Simulation summary

According to r2SCAN+U, VZnLa2O6 [P21/c] has a net magnetization of 0.1 μB per atom.
At the r²SCAN level, caesium tetrafluoroaluminate [P-62m] shows a ρ of 4.08 g/cm^3, a decomposition energy (negative if stable) of -15 meV per atom and an atomization energy per atom of 4.94 eV atom⁻¹.
At the r2SCAN+D4 level, Cu3YS3 [R-3] shows a net magnetization of 0.0 μB per atom.
At the r²SCAN level, Hf6C5 [P-3m1] shows a ρ of 12.57 g/cm^3, an atomization energy per atom of 7.91 eV atom⁻¹ and an electronic density of states at the Fermi level N(EF) of 0.33 per eV per atom.
According to r2SCAN+U, FeNiSmCaO6 [Pc] (remark: 4f levels left out) has a theoretical E_gap of 0.1 eV.
At the PBE level, AuCsO [I4/mmm] shows a ρ of 6.76 g/cm^3, a decomposition energy (negative if stable) of -74 meV per atom and an atomization energy per atom of 3.15 eV atom⁻¹. As measured, AuCsO (tetragonal, KAgO type, I-4) has a density of 7.21 g/cm³ (X-ray).
According to r²SCAN, Pb2BO3I [P321] has a theoretical minimum vertical gap between the valence and conduction bands of 3.53 eV.
According to r2SCAN+U, trivanadium heptaoxide [P21/m] has a formation energy of -2.3 eV atom⁻¹. Experiment gives V3O7 (C2/c) a formation enthalpy of -2327.9 kJ/mol, or -2.4127 eV/atom (298 K).
According to r²SCAN, tetragonal lanthanum fluoroselenide has a ρ of 6.35 g/cm^3, a decomposition energy (negative if stable) of 8 meV per atom and an atomization energy per atom of 5.78 eV atom⁻¹.
According to r2SCAN+rVV10, BeMg2As2 [I-42d] has a V/N of 20 Å³ per atom.
According to PBEsol, Be5Ni2Co2Ti3 [C2/m] has a ρ of 5.51 g/cm^3 and an electronic density of states at the Fermi level N(EF) of 1.04 per eV per atom.
At the r²SCAN level, Ti2Al3NaO9 [P-3] shows a net magnetization of 0.0 μB per atom.
At the r2SCAN+rVV10 level, Sn2ZnBaS6 [P1] shows a theoretical E_gap of 2.3 eV.
According to r2SCAN+U, Mn3Sr4O10 [Cmce] has a largest altermagnetic splitting between spin-up and spin-down bands of 0.07 eV, a mean altermagnetic spin-splitting energy ⟨ΔE⟩ of 0.006 eV and a stabilization energy of the best altermagnetic state over the best non-altermagnetic state of 0.0 meV per magnetic atom.
At the PBE level, Li2NaSi [F-43m] shows a ρ of 1.46 g/cm^3, a decomposition energy (negative if stable) of 219 meV per atom, an atomization energy per atom of 2.19 eV atom⁻¹ and an electronic density of states at the Fermi level N(EF) of 0.47 per eV per atom.
According to r²SCAN, Co4Mn4C [I4/mmm] has a net magnetization of 2.0 μB per atom.